DFT results

We ran r2SCAN+U on NbMoO4 (Cmmm, orthorhombic) and found that its electric field gradient V_zz at Nb is -12.8 ×10²¹ V/m², its Nb-site field-gradient asymmetry parameter is 0.65, its Nb NQCC (absolute value) is 98.8 MHz, its Nb NQR frequency ν_NQR (highest line) is 15.9 MHz, its electric field gradient V_zz at Mo is 4.59 ×10²¹ V/m² and its Mo-site field-gradient asymmetry parameter is 0.03.